Calculations on trigonal LaAgZnAs2 in P3m1 with r²SCAN+rVV10 yield a calculated band gap of 0.6 eV.